First-principles data

At the r2SCAN ΔSCF on r2SCAN+rVV10 geometries level, a surface Hf atom (bonded to 6 O, and to Cl of the adsorbate; 2.0 Å below the adsorbate-free surface's top heavy atom) beside intact adsorbed SiMe3Cl on (-111)-oriented monoclinic HfO2 with a hydroxylated surface holding 2.3 terminal OH, 2.3 bridged OH and 2.3 H2O per square nanometre (0.76 nm⁻² coverage) (remark: its lab check passed, but had no case like this; its calibration, in a metal, may not carry over; less sure for a transition metal in a compound) shows a Hf 4f7/2 binding energy (referenced to the vacuum level of the adsorbate-free surface, calibrated to one measured line) of 21.17 eV.